DFT results

| formula | theory | remark | energy of reaction with all species adsorbed separately [eV] |
|---|---|---|---|
| the reaction cyclo[C(CHCH2)CHCHCHCHCH]* → cyclo[C(CHCH)CHCHCHCHCH]* + H* on Mo(110) | rev-vdW-DF2 | not checked against measurements | -0.29 |
| reaction of adsorbed EtCp with adsorbed O to form cyclo[C(CH2CH2)CHCHCHCH]* and OH* on the Ru(10-11) surface | RPBE//rev-vdW-DF2 | not checked against measurements | 0.48 |